Calculations on La2O11Te4 (001) (space group C2/c, no. 15) (a half layer of O termination above Te) with r2SCAN yield a surface energy γ of 0.29 J/m².
Calculations on CsHS (101) (space group I4/m, no. 87) (Cs termination above CsS2H) with r²SCAN+rVV10 yield a surface energy γ of 0.27 J/m².
Calculations on HfSi4TiZr4 (100) (space group P4/m, no. 83) (a half layer of Hf termination above Si) with r2SCAN yield a surface energy γ of 2.19 J/m².
With r2SCAN, we obtain for the (10-1) surface of RbO3 (space group P21/c) (ending in O over Rb) a surface energy γ of 0.17 J/m².
Calculations on the (110) surface of NbS2Cl2 (space group C2/m) (ending in Cl over S) with r²SCAN+rVV10 yield a surface energy γ of 0.34 J/m².
With r2SCAN, we obtain for the (103) surface of CaCr2P2 (space group I4/mmm) (ending in Cr over P) a surface energy γ of 0.91 J/m².
With r2SCAN, we obtain for Ca3N3V (110) (space group Cmcm, no. 63) (Ca termination above N and Ca) a surface energy γ of 1.42 J/m².
With r²SCAN+rVV10, we obtain for SeSn3Te2 (10-10) (space group P-3m1, no. 164) (Sn (out of SnTe) termination above Te (out of SnTe) and SnSe) a surface energy γ of 0.39 J/m².